Calculated properties

With r²SCAN, we obtain for a Zn atom (bonded to 5 O; to 4 O without the defect; 3.02 Å from the defect) at an O vacancy (charge +2; the missing O was bonded to 1 Ga and 2 Zn; nearest metals Ga at 2.0 Å, Ga at 3.0 Å, Zn at 3.0 Å, Zn at 3.0 Å and Ga at 3.1 Å) in amorphous InGaZnO₄ generated with a cooling rate of 270 K/ps (remark: not checked against measurements; a learned potential made the glass; includes a lasting rearrangement of the glass; without the cell's charged background, about 0.2 eV higher per unit of positive charge; with the core hole its sign may differ) a Zn 1s binding energy shift in the initial-state approximation, relative to the Zn mean in the pristine film of -0.24 eV and a change in the atom's initial-state Zn 1s binding energy on introducing the defect of -0.04 eV.